Calculated properties

Crystal & Space group & System & Functional & Average volume per atom [Å3/atom] \\
\hline
trigonal Pb$_{2}$CGe & P3m1, #156 & - & PBEsol & 24.4 \\
rhombohedral Li$_{4}$MnCo$_{3}$O$_{8}$ & R$\bar{3}$m, #166 & -1% biaxial strain parallel to (0001) & PET-OMat-S (machine-learned potential) & 8.3 \\